Calculated properties

At the HSE06 level, the (100) face of Lu2Te3 (Fddd) (d_slab = 8.4 Å) shows a mean NN distance of 2.880 Å, a slab thickness between the outermost nuclei of 7.486 Å and a shortest interatomic distance of 2.795 Å. According to r²SCAN, tin on the tantalum site in Ti2Ta2C3 (P-1) (substituted fraction x = 1/8) has a density of states within about 0.4 eV of the Fermi energy of 0.326 states/eV per atom.